Calculated properties

beta-SiC, O-for-C substitution
functional: HSE06
net spin moment at charge +2: 0 μ_B
net spin moment at charge +1: 1 μ_B
net spin moment at charge 0: 0 μ_B

hexagonal LaRu₃Si₂ (0001) (P6/mmm), terminated by a half layer of LaSi₂ over 3 Ru
functional: r2SCAN
perpendicular relaxation of the outermost lanthanum atoms away from the slab's central plane: -0.09 angstrom
perpendicular relaxation of the outermost silicon atoms away from the slab's central plane: -0.16 angstrom

tetragonal Ag₂ZrF₆ (001) (P4₂/mnm), terminated by Ag over 2 F, from the bulk band edges
functional: r2SCAN
ionisation energy: 5.80 eV

triclinic Ba₃Al₄O₉ (P1̄), O self-interstitial, growth conditions giving the lowest defect formation energy
functional: r²SCAN with HSE06 band edges
remark: further charges may be stable
E_form at the VBM (q = 0): 1.59 eV
E_form at the VBM (q = -1): 4.28 eV
E_form at the VBM (q = -2): 6.93 eV